crystal; symmetry; case; theory; remark; result
α-cristobalite SiO2(101) surface with 4.9 single silanol groups per nm²; -; "N atom (in a molecule with no bond to the surface; bonded to 2 C and Zr; accepting an H bond from O; one of 3 alike) of intact adsorbed ZrCp(NMe2)3, adsorption density 0.61 nm⁻²"; r²SCAN on r²SCAN+rVV10 geometries; at best metastable, as a reacted form is lower; "Bader charge of N (ground state) -1.29 e; Bader charge of N (with the core hole, counting its charge) -1.20 e; adsorbate's gain of Bader electrons with the core hole (which overstates the charge transfer) 0.14; range of the initial-state N 1s shifts over the like atoms (highest less lowest) 0.28 eV"
bare TiN(100); -; "surface N atom (bonded to 5 Ti, and to Si of the adsorbate; 0.3 Å above the adsorbate-free surface's top heavy atom) beside intact adsorbed Si(OEt)4, coverage 0.86 per nm²"; r²SCAN on r²SCAN+rVV10 geometries; the hole is probably overscreened in this small cell; Bader charge of N (with the core hole, counting its charge) -1.60 e
hydroxylated anatase TiO2(001) slab with 4.7 terminally bound OH per nm² of surface; -; "N atom (in C4H13N2Si; bonded to 2 C and Si; accepting an H bond from O) of the adsorbed product of the step O-H* + SiH(NMe2)3 → O-SiH(NMe2)2* + HNMe2, adsorption density 0.78 nm⁻²"; r²SCAN on r²SCAN+rVV10 geometries; "the real surface's full reconstruction is left out; the product may have lower forms"; "Bader charge of N (ground state) -1.52 e; Bader charge of N (with the core hole, counting its charge) -1.32 e; adsorbate's gain of Bader electrons with the core hole (which overstates the charge transfer) 0.15"
bare monoclinic ZrO2(-111); -; "N atom (in C2H6N; bonded to 2 C, and to Zr of the surface; N-C 1.44 to 1.45 Å, N-surface Zr 2.09 Å) of the adsorbed product of the step Hf(NMe2)3* → Hf(NMe2)2* + NMe2* (earlier: Hf(NMe2)4 dissociates at its bond to NMe2), coverage 0.75 per nm²"; r²SCAN on r²SCAN+rVV10 geometries; the product may have lower forms; "Bader charge of N (ground state) -1.29 e; Bader charge of N (with the core hole, counting its charge) -1.20 e; adsorbate's gain of Bader electrons with the core hole (which overstates the charge transfer) 0.30"
adsorbate-free β-Si3N4(0001); -; "N atom (in C2H8NSi; bonded to 2 C and Si, and to Si of the surface) of reacted SiH3(NMe2) (split into C2H8NSi (on N and Si) and H (on Si)), adsorption density 0.67 nm⁻²"; r²SCAN on r²SCAN+rVV10 geometries; "the surface is metastable, as it has a lower form; other products may be lower"; "Bader charge of N (ground state) -1.62 e; Bader charge of N (with the core hole, counting its charge) -1.40 e; adsorbate's gain of Bader electrons with the core hole (which overstates the charge transfer) 0.22"
orthorhombic disilicon dinitride oxide; No. 36; N–N defect pair (N_O–N_O), charge +2, atom: N with 1 N at 1.27 Å and 2 Si at 1.95 Å, part of the defect; r2SCAN; -; Bader charge of N (ground state) -0.84 e
wurtzite AlN; P63mc; Li on Al's site next to S on N's site, charge -1; r2SCAN; -; "Bader charge of N (mean over 3 atoms 2.4 Å from the defect's centre) -2.34 e; Bader charge of Al (mean over 3 atoms 2.8 Å from the defect's centre) 2.37 e; Bader charge of Al (one atom 2.9 Å from the defect's centre) 2.40 e; Bader charge of N (one atom 3.0 Å from the defect's centre) -2.39 e; Bader charge of Al (mean over 2 atoms 3.1 Å from the defect's centre) 2.40 e; Bader charge of Al (mean over 2 atoms 3.5 Å from the defect's centre) 2.40 e"